First-principles data

An N atom (in C12H33N4Ti; bonded to H, 2 C and Ti) of reacted Ti(NEtMe)4 (turned into C12H33N4Ti (with H from the slab, on O)) on (101)-oriented α-cristobalite SiO2 with a single-silanol surface concentration of 4.9 × 10¹⁴ cm⁻² (coverage 0.61 per nm²) was studied in r2SCAN ΔSCF on r2SCAN+rVV10 geometries (remark: not checked against measurements; other products may be lower), where its core-level N 1s binding-energy shift (relative to N bonded to 2 C and Ti in gaseous Ti(NEtMe)4) equals 2.48 eV, its initial-state part of the N 1s shift (relative to N bonded to 2 C and Ti in gaseous Ti(NEtMe)4) equals 2.41 eV and its final-state (screening) part of the N 1s shift (relative to N bonded to 2 C and Ti in gaseous Ti(NEtMe)4) equals 0.07 eV.